r²SCAN run on PtZn8Ga2 (C2/m) finished: imaginary dielectric function ε2 (interband only) at 0.5 eV = 126, imaginary dielectric function ε2 (interband only) at 0.75 eV = 88, imaginary dielectric function ε2 (interband only) at 1 eV = 68, imaginary dielectric function ε2 (interband only) at 1.25 eV = 52, imaginary dielectric function ε2 (interband only) at 1.5 eV = 40, imaginary dielectric function ε2 (interband only) at 2 eV = 28
r²SCAN run on Li8BaAg4 (I4/mmm) finished: imaginary dielectric function ε2 (interband only) at 0.5 eV = 93, imaginary dielectric function ε2 (interband only) at 0.75 eV = 69, imaginary dielectric function ε2 (interband only) at 1 eV = 38, imaginary dielectric function ε2 (interband only) at 1.25 eV = 19, imaginary dielectric function ε2 (interband only) at 1.5 eV = 10, imaginary dielectric function ε2 (interband only) at 2 eV = 4.6